Compound; Space group; Case; Functional; Result
TaSnSe2; P-6m2; (11-20) surface plane, 5.1 Å film; HSE06; vacuum work function 4.77 eV
HfNi2Si2; I4/mmm; Bi replacing Ni (Bi_Ni), 5.56% Bi; PBEsol; electronic DOS in a window of about ±0.4 eV centered on the Fermi energy 0.472 states/eV per atom